At the HISS level, a Ge dangling bond (backed by two Si and one Ge) with added OH near the interface of SiO2 on relaxed Si0.5Ge0.5(001) (within Si0.5Ge0.5, 1.4 Å from interface no. 1) (remark: one site in one model; shallow levels aren't counted; a lower structure may be missing; its depth differs with its charge) shows a stable charge across the gap of Si0.5Ge0.5 of 0.00 e.